First-principles data

| formula | symmetry | functional | remark | energy relative to the composition-weighted average of MnCoSi2 and FeCoSi2 in their P4/mmm forms [meV/atom] |
|---|---|---|---|---|
| Mn2FeCo3Si6 | C2/m | RPA@PBEsol | doubtful: it includes the strain energy of another functional's geometry | -5.773 |